DFT results

| compound | symmetry | system | theory | remark | result | experiment |
|---|---|---|---|---|---|---|
| (011) orthorhombic Au4Tl3Sn4 surface | #71 | - | r²SCAN | on (011), next to Sn | energy barrier for dissociating gaseous NH3 on the surface (r²SCAN) 1.51 eV; r²SCAN barrier height ΔE‡ for dissociating adsorbed NH3 1.90 eV; r²SCAN transition state energy for dissociative chemisorption of NH3 1.507 eV; r2SCAN energy of NH3 fragments coadsorbed on neighboring sites 0.90 eV | - |
| monoclinic Ag2CdSiTe2Se2 | #5 | - | r2SCAN+rVV10 | - | net spin moment 0.0 μB/atom | - |
| (010) orthorhombic La3Ni surface | #62 | - | the study of adsorption in HSE06+D4 (starting from r2SCAN's structures) | - | energy of adsorption of COOH from the D4-corrected HSE06 hybrid functional -3.07 eV; HSE06+D4 adsorption energy difference (COOH minus HCOO) 1.99 eV; energy of adsorption of HCOO from the D4-corrected HSE06 hybrid functional -5.06 eV | - |
| (10-14) rhombohedral La2InTe surface | #166 | - | r2SCAN+rVV10 | - | E_vac − E_F 2.7 eV | - |
| tetragonal ordered CdTe0.25Se0.25S0.5 | #82 | - | G0W0@r2SCAN | - | bandgap calculated with G0W0 1.88 eV | - |
| tetragonal Fe7Ni3 | #123 | - | r²SCAN | - | maximum local magnetic moment 2.93 Bohr magnetons; saturation magnetization 2.17 T; abs(P(E_F)) 62 %; magnetic energy difference ΔE = E_other − E_FM (lowest-energy other order) 27 meV per magnetic atom | Fe0.7Ni0.3 (alloy): saturation moment per atom = 2.272 μB (2 K, mean moment, mainly bcc with minor fcc before annealing) |
| WNi12Ga3 | P4/mmm | - | r²SCAN | the magnetic order is undecided | net spin moment 0.1 μB/atom | - |
| ZrRhCu2 | I4/mmm | (112) surface | the study of adsorption in HSE06 (starting from r2SCAN's structures) | - | H adsorption energy (HSE06) -0.754 eV | - |
| orthorhombic BaCdSe2 | #62 | - | HSE | - | calculated smallest valence-to-conduction band separation at the same k-point 2.08 eV | - |
| monoclinic Mg7Zn16SnS24 | #6 | - | r2SCANh | - | formation energy -1.2 eV/atom | - |
| (121) tetragonal Mn2Ga3 surface | #83 | - | r²SCAN | on (121), next to Ga and Mn | energy barrier for dissociating gaseous N2 on the surface (r²SCAN) 2.55 eV; r2SCAN energy of N2 fragments coadsorbed on neighboring sites 0.82 eV; r²SCAN transition state energy for dissociative chemisorption of N2 2.550 eV | - |
| hexagonal MnPd5 | #189 | - | r²SCAN | - | maximum local magnetic moment 4.23 Bohr magnetons; saturation magnetization 0.73 T; abs(P(E_F)) 49 %; magnetic energy difference ΔE = E_other − E_FM (lowest-energy other order) 6 meV per magnetic atom | - |
| (011) orthorhombic Sc3PN surface | #63 | - | r²SCAN | - | E_vac − E_F 3.3 eV | - |
| monoclinic LiGaI3 | #11 | - | HSE | - | calculated smallest valence-to-conduction band separation at the same k-point 3.32 eV | - |
| kesterite Ag2ZnGeS4 | #82 | - | HSE | - | HSE06 hole complexity factor 1.6; m_h* in the lightest direction (HSE06) 0.93 m₀; largest principal hole effective mass (HSE06) 1.22 m₀; smallest HSE06 direct gap between the top two valence bands near the band edge 0.15 eV; assured N_v*K* for holes (HSE06) 1.5; assured hole DOS mass m_dh calculated with the HSE06 hybrid functional 1.34 m₀ | - |
| rhombohedral C60 polymer (C) | R-3m | - | G0W0@r2SCAN | - | fast impact-ionisation onset E_onset (electrons, G0W0) 4 eV; G0W0 onset of fast hole-initiated impact ionisation 5.0 eV; one-shot GW lifetime of electrons 15 eV above the bottom of the conduction band 0.95 fs; calculated G0W0 band gap used for the impact ionization rates 1.72 eV | C (phase not stated): band gap = 5.47 eV (indirect) |